Task: estimate the HSE06 result for C2GeSn3 (space group I-4m2) (remark: doubtful: the cell and its end members may not have kept one structure).
Answer: energy of mixing from Ge2C and Sn2C in the I-4m2 structure 23.50 meV/atom

Task: estimate the LDA result for CGeSn (space group F222) (remark: doubtful: the cell and its end members may not have kept one structure).
Answer: energy of mixing from Ge2C and Sn2C in the I-4m2 structure 79.72 meV/atom